Computed values

Calculations on CdGa4P4Se (R3m) (+1.8% shear strain between [1-100] and [11-20]) with HISS+SOC yield a calculated electronic band gap of 2.38 eV.
Calculations on InRuBa2O6 (#225) (+0.5% biaxial strain in the (111) plane) with r²SCAN (remark: not the ground state) yield a calculated electronic band gap of 1.11 eV.
Calculations on NbTaGa2Ba2O10 (#2) (+1.2% biaxial strain in the (001) plane) with r2SCAN+SOC yield a calculated electronic band gap of 3.60 eV.
Calculations on Ga2Fe2RhCo3 (#69) with HISS yield a calculated electronic band gap of 0.00 eV.
With MS-B86bl, we obtain for Al3Ni2Sr (#191) a calculated electronic band gap of 0.00 eV.
Calculations on HgCuAs (#186) with HSEsol (remark: doubtful: it relaxed to a cell whose proportions differ from the given one's by over 8%) yield a calculated electronic band gap of 0.00 eV.
With HISS+SOC, we obtain for In2ZnLaAl (#119) (on the lattice of MgLaZnIn2) a calculated electronic band gap of 0.00 eV.
With r²SCAN, we obtain for Zr2AuAs4 (P-4m2) a calculated electronic band gap of 0.00 eV.
Calculations on AlGaB2P4 (#6) (-0.8% biaxial strain in the (100) plane) with HSE yield a calculated electronic band gap of 1.07 eV.
With MS0, we obtain for zincblende SiGe (+0.5% uniaxial strain along [110]) a calculated electronic band gap of 1.11 eV. Experiment gives Si0.5Ge0.5 (alloy, amorphous) an optical gap of 1.45 eV (film, hydrogenated a-Si,Ge:H, about 50 at.% Ge, glow discharge, Tauc plot).
Calculations on Cd6ZnSe7 (R3m) (on the lattice of Cd6ZnS7) with HSE yield a calculated electronic band gap of 1.82 eV.
With HSE, we obtain for Pt2Ge3SeTe4 (#44) a calculated electronic band gap of 0.00 eV.
Calculations on CdAl2O4 (cadmium aluminate) (#111) with HSE yield a calculated electronic band gap of 4.10 eV.
Calculations on TaZrYO6 (#102) with HSE yield a calculated electronic band gap of 4.90 eV.
With r2SCAN+SOC, we obtain for GaAl5P5As (Cm) a calculated electronic band gap of 1.79 eV.
Calculations on Al2PtBa (#166) with r2SCAN-L yield a calculated electronic band gap of 0.00 eV.